PBEsol+D3(BJ) run on In2AsP in P-4m2, Sb substituting for As, 1 in 8 (remark: doubtful: it includes the strain energy of another functional's geometry) finished: substitution energy = 0.52 eV